Computed values

Q: What does PW6B95-D3(BJ)//ωB97X-D3(BJ) give for the gas-phase reaction Ti(CH<sub>3</sub>O)<sub>2</sub>I<sub>2</sub> + CH<sub>3</sub>OH → Ti(CH<sub>3</sub>O)<sub>3</sub>I + HI (remark: the same calculation in ωB97M-V missed its lab check on transition metals' reaction enthalpies)?
A: The ΔH of reaction at 298 K is 7.8 kJ mol⁻¹.

Q: What does CCSD(T)//ωB97X-D3(BJ) give for the ligand-exchange reaction AlHF<sub>2</sub> + AlH<sub>3</sub> → AlH<sub>2</sub>F + AlH<sub>2</sub>F in the gas phase (remark: not checked against measurements)?
A: The ΔH of reaction at 298 K is -2.3 kJ mol⁻¹.